First-principles data

At the PBEsol level, a (100)-oriented Ca2Ir2Ni surface (Immm) (6.5 Å film) (remark: doubtful) shows an average DOS within approximately ±0.2 eV of the Fermi level of 1.039 states/eV per atom.

At the LDA level, a (100) film of WCo2Ni (about 9 Å thick ({110} on the underlying tetragonal axes), with Ir for the outermost Co) shows an average DOS within approximately ±0.2 eV of the Fermi level of 0.984 states/eV per atom.

At the optB88-vdW level, a 2D slab of AgSb2Te4 (R-3m) (2 layers) shows an average DOS within approximately ±0.2 eV of the Fermi level of 0.578 states/eV per atom.

At the r2SCAN level, the (001) surface of Ti2Nb (I4/mmm) (8.7 Å film) shows an average DOS within approximately ±0.2 eV of the Fermi level of 1.685 states/eV per atom.

According to HSEsol, MnRh5Cu2 (I4/mmm) has an average DOS within approximately ±0.2 eV of the Fermi level of 0.694 states/eV per atom, a spin polarisation in the vicinity of the Fermi level of 32.05 % and a max. atomic spin moment ms of 4.046 μB.

At the r2SCAN level, the (001) surface of Ti4CSb2 (I4/mmm) (7.0 Å film) shows an average DOS within approximately ±0.2 eV of the Fermi level of 0.951 states/eV per atom.

At the r²SCAN+D3(BJ) level, a (100)-oriented YNbSi surface (P4/nmm) (7.9 Å film) shows an average DOS within approximately ±0.2 eV of the Fermi level of 0.858 states/eV per atom.

According to PBEsol, a (101)-oriented Sr8Ag surface (I4/mmm) (8.4 Å film) (remark: doubtful) has an average DOS within approximately ±0.2 eV of the Fermi level of 1.180 states/eV per atom.

According to PBEsol, a (101)-oriented LaRhAsF surface (P4/nmm) (3.6 Å film) has an average DOS within approximately ±0.2 eV of the Fermi level of 0.277 states/eV per atom.

According to HSEsol, the (001) surface of Ta2NbW3Mo6 (Immm) (20.1 Å film) has an average DOS within approximately ±0.2 eV of the Fermi level of 0.446 states/eV per atom.

According to HSE06, TiNbMo4Ru2 (R-3m) has an average DOS within approximately ±0.2 eV of the Fermi level of 0.774 states/eV per atom.

According to r2SCAN, a (11-20)-oriented PtNi3 surface (R-3m) (3.9 Å film) has an average DOS within approximately ±0.2 eV of the Fermi level of 1.171 states/eV per atom, a spin polarisation in the vicinity of the Fermi level of -71.88 % and a max. atomic spin moment ms of 0.951 μB.

At the AM05 level, a (010)-oriented AuZn5 surface (P21/m) (4.0 Å film) shows an average DOS within approximately ±0.2 eV of the Fermi level of 0.420 states/eV per atom.

According to HSE06, the (100) surface of La2AlSi (P21/m) (17.5 Å film) has an average DOS within approximately ±0.2 eV of the Fermi level of 0.829 states/eV per atom.

At the AM05 level, a (001)-oriented LaFeAl4 surface (Pmma) (13.8 Å film) shows an average DOS within approximately ±0.2 eV of the Fermi level of 0.668 states/eV per atom.

At the HSEsol level, GdRu2B2 (Fddd) shows an average DOS within approximately ±0.2 eV of the Fermi level of 0.251 states/eV per atom, a spin polarisation in the vicinity of the Fermi level of 12.00 % and a max. atomic spin moment ms of 7.065 μB.